Simulation summary

Q: What does MACE-MPA-0 (machine-learned potential) give for rock-salt ScAs (Fm-3m) (+2.4% biaxial strain in the (001) plane) (remark: without LO-TO splitting)?
A: The top optical phonon is 231 cm⁻¹.

Measurements on PbSe (NaCl type, Fm-3m) at ambient pressure find a zone-centre TO phonon of 44 cm⁻¹ (77 K).
Q: What does PBEsol give for clausthalite (lead selenide) (at 4 gigapascals) (remark: without LO-TO splitting)?
A: The top optical phonon is 81 cm⁻¹.